niobium phosphide (NbP) (I41md, no. 109), neutral vacancy on the Nb sublattice, Nb-rich / r2SCAN meta-GGA / defect formation enthalpy ΔH_f: 4.86 eV
Nb2CS MAX phase(0001) surface, a half-occupied layer of S termination above Nb / r2SCAN meta-GGA / out-of-plane displacement of outer sulfur atoms (positive away from the slab centre): -0.13 Å
2H-tungsten diselenide, vacancy on the Se sublattice / DD-RSH-CAM / acceptor level (0/-) above E_v: 1.19 eV / acceptor level (0/-) below E_c: 0.33 eV
matlockite-type strontium fluorochloride (P4/nmm, no. 129), Tb on the Sr site, in the growth that favours it most / r2SCAN with HSE06 band edges (remark: further charges may be stable) / formation energy for E_F in the middle of the band gap: -1.47 eV